HSE06 gives SnAsS3 (R-3, rhombohedral) (at the lattice parameters of SnPS3) a computed band gap of 1.42 eV.
r²SCAN predicts that CrTe2 (chromium ditelluride) (Pnnm, orthorhombic) (ε_biax = +0.5% in the (001) plane) (remark: not the ground state) has a computed band gap of 0.00 eV.
LDA gives TiCoPtZn (F-43m, cubic) (remark: not the ground state) a computed band gap of 0.00 eV.
LDA gives C4H6 (C2/m, monoclinic) a computed band gap of 4.50 eV.
GW (G0W0 from r2SCAN) predicts that NaBaHgBi (F-43m) (+1% biaxial strain in the (111) plane) has a computed band gap of 1.20 eV.
GGA-PBEsol gives 36H-carborundum (+4.5% uniaxial deformation along [0001], cell otherwise fixed) a computed band gap of 1.58 eV. Experiment gives SiC (4H, P63mc) a band gap of 3.28 eV (p-type).
mBEEF predicts that GaBiSe2Te (P3m1) (+0.8% biaxial strain in the (0001) plane) has a computed band gap of 0.00 eV.
HSE06 gives TaRu (Cmcm, orthorhombic) (at the lattice parameters of TaCu) a computed band gap of 0.00 eV.
HSE06 predicts that Cu2CdSnSe3Te (Cm, monoclinic) has a computed band gap of 0.61 eV.
MS2 predicts that RbCsSc2S4 (P-6m2, hexagonal) has a computed band gap of 2.20 eV.
HSE06 predicts that Cs2NaScCl6 (cesium sodium scandium chloride) (P4/mmm, tetragonal) (P4/mmm-type order, 33% pairs of dissimilar atoms) has a computed band gap of 3.05 eV.
HSE06 gives In5GaP4Sb2 (Pmm2, orthorhombic) a computed band gap of 0.57 eV.
HSE06 gives Na2ZnSiSe4 (I-4) (at 6 GPa) a computed band gap of 3.29 eV.
DSH gives BeHg3S4 (P-43m, cubic) a computed band gap of 1.40 eV.
HSE06 predicts that LaNi2S4 (I41/a, tetragonal) (spin polarisation off) (remark: doubtful: it relaxed to a cell whose proportions differ from the given one's by over 8%) has a computed band gap of 0.00 eV.
LDA predicts that IrCo4 (I4/m, tetragonal) has a computed band gap of 0.00 eV.